First-principles data

When Ca2Zn2As2Te in R-3m (start: HSE06) is calculated with G0W0 from HSE06, the minimum direct G0W0 band gap (HSE06 starting point) is 1.66 eV and the smallest vertical gap relative to the band gap E_g, both from HSE06-based G₀W₀ is 0.00 eV.